Ru4N (Pm-3m, No. 221)
functional: DFT (PBEsol)
remark: doubtful; without LO-TO splitting
highest-frequency Γ mode without LO–TO splitting: 450 cm⁻¹

monoclinic cobalt diantimonide, +0.5% uniaxial deformation along [100]
functional: DFT (PBE)
DOS within ~0.4 eV of EF: 0.312 states/eV per atom
strain energy per atom: 0.217 meV atom⁻¹
applied uniaxial stress (σ > 0 for tension): 0.796 GPa

Sb2SSeI2, two-dimensional (2D) nanosheet
functional: HSE06@PBE
calculated minimum direct energy gap: 2.411 eV

LaAuCoGe2 (I-4m2, No. 119)
functional: PET-OMat-S (machine-learned potential)
ΔHf: -0.52 eV/atom

ScGa2BP4 (Pm, No. 6), under 8 GPa
functional: DFT (PBE)
mean atomic volume: 17.8 Å3/atom

La3TaO7 (Cmmm, No. 65), (001) in-plane biaxial strain of -0.5%
functional: DFT (PBE)
remark: doubtful
hole eff. mass (directional harmonic avg.): 2.117 m_0

MoSeTe, two-dimensional (2D) nanosheet, uniaxial strain of +1.2% in the sheet plane, transverse to the shortest primitive vector
functional: DFT (PBE)
conduction band minimum below the vacuum level: 3.92 eV

BaTiO3 (Pm-3m), on the lattice of PbTiO3
functional: LDA (VWN)
effective mass of electrons: 0.54 m_0
measured: BaTiO3 (P4mm): electron mass = 6.5 m_e (n-type)

TlCuZrN2 (P-4m2, No. 115)
functional: DFT-LDA
mean atomic volume: 17.0 Å3/atom

ordered Zr0.8Ti0.2N (R-3m, No. 166), (0001) in-plane biaxial strain of -0.5%
functional: DFT (PBEsol)
lattice strain Δd/d0 of the (0001) planes: 0.397 %

PdAu (R-3m, No. 166), under biaxial strain of +2.4% in the (0001) plane, other dimensions fixed
functional: DFT (r2SCAN)
DOS within ~0.2 eV of EF: 0.596 states/eV per atom
Fermi velocity averaged over the Fermi surface: 5.221 10⁵ m/s
strain energy per atom: 19.64 meV atom⁻¹
average of the two in-plane principal stresses (tension taken as positive): 7.485 GPa

double perovskite Cs2NaScCl6 (Fm-3m)
functional: DFT (r2SCAN)
remark: doubtful
hole eff. mass (directional harmonic avg.): 1.747 m_0

ordered Ga0.4Al0.6As (R3m, No. 160)
functional: DFT (PBE)
mean atomic volume: 23.8 Å3/atom

NiAg (P-6m2, No. 187)
functional: MACE-MPA-0 (machine-learned potential)
elastic tensor component C44: 32.80 GPa
Poisson's ratio (Voigt–Reuss–Hill average): 0.337
polycrystalline longitudinal elastic wave velocity vl: 4.346 km/s
vt (polycrystal): 2.157 km/s
elastic Debye temperature θD: 295.0 K

ordered Ta0.2Nb0.8N (C2/m, No. 12)
functional: DFT (PBE)
mean atomic volume: 10.8 Å3/atom

Fe6Co5Ni (Cmmm, No. 65), (001) in-plane biaxial strain of -0.5%
functional: DFT (r2SCAN)
unit-cell parameter a: 3.999 Å
b lattice parameter: 11.99 Å
lattice constant c: 5.703 Å
calculated density: 8.360 g/cm³
mean nearest-neighbour (NN) spacing: 2.447 Å
shortest Co–neighbor distance in the first coordination shell: 2.443 Å

Sr2OI2 (Cmmm)
functional: SevenNet-0+D3(BJ) (machine-learned potential)
isotropic shear modulus μ (Hill approximation): 15.15 GPa
Hill-averaged Young's modulus: 39.46 GPa
Poisson's ratio (Voigt–Reuss–Hill average): 0.302
polycrystalline longitudinal elastic wave velocity vl: 3.297 km/s
vt (polycrystal): 1.755 km/s
elastic Debye temperature θD: 187.8 K

Sb4S3SeTe2, two-dimensional (2D) nanosheet, uniaxial Δa/a0 = +4% at fixed transverse dimensions, with a the shortest lattice vector
functional: hybrid DFT (HSE06)
calculated minimum direct energy gap: 1.317 eV

In2PAs (P-4m2)
functional: DFT-LDA
frequency of the lowest Γ-point optical mode (negative values denote imaginary frequencies): 56.47 cm⁻¹

NbWHf2O8 (Immm, No. 71)
functional: DFT (PBE)
remark: doubtful: it includes the strain energy of another functional's geometry
ΔHf: -2.68 eV/atom

ordered Ge0.75Si0.25 (R3m, No. 160), (11-20) in-plane biaxial strain of -1.2%
functional: Tersoff (force field)
mean atomic volume: 21.5 Å3/atom

rock salt aluminium arsenide
functional: DFT (PBE)
unit-cell parameter a: 5.306 Å
calculated density: 4.531 g/cm³
mean nearest-neighbour (NN) spacing: 2.653 Å
measured: AlAs (F-43m): density = 3.79 g/cm³ (298 K)

CaSnTi2O6 (Pmm2, No. 25)
functional: DFT (PBEsol)
remark: doubtful
lattice constant c: 4.652 Å

Li4Pd3AuPb4 (C222, No. 21)
functional: SevenNet-0 (machine-learned potential)
bulk modulus B: 42 GPa

PbMgSSe (R3m, No. 160)
functional: DFT (PBE)
remark: without LO-TO splitting
highest-frequency Γ mode without LO–TO splitting: 325 cm⁻¹

gallium monophosphide (GaP), two-dimensional (2D) nanosheet
functional: DFT (PBEsol)
calculated Eg: 1.19 eV

cubic indium digermanate, under 4 GPa
functional: DFT (PBEsol)
frequency of the lowest Γ-point optical mode (negative values denote imaginary frequencies): 65.43 cm⁻¹
relative permittivity εr (electronic contribution, averaged over directions): 4.659
orientationally averaged refractive index in the long-wavelength limit: 2.159
ne − no: 0.000

Ba2ZrTiO6 (Fm-3m), -1% uniaxial strain along [110]
functional: PET-OMAD-S (machine-learned potential)
mean atomic volume: 13.5 Å3/atom

SrBaTi2O6 (P4/mmm, No. 123), in the SrBaHf2O6 lattice
functional: hybrid DFT (HSE06)
calculated Eg: 2.69 eV
measured: Ba0.5Sr0.5TiO3 (alloy, Pm-3m): optical gap = 3.2 eV (film, spin-coated at 8000 rpm on Si, annealed at 850 C, Tauc plot from reflectance)

HfMnCo (Imma, No. 74)
functional: WC
remark: not the ground state
magnetic moment: 0.43 Bohr magnetons per atom

Pb2Sn3C5 (C2, No. 5)
functional: MACE-MPA-0 (machine-learned potential)
mean atomic volume: 17.1 Å3/atom

Mg4N (Pm-3m)
functional: PET-OMat-S (machine-learned potential)
mean atomic volume: 17.2 Å3/atom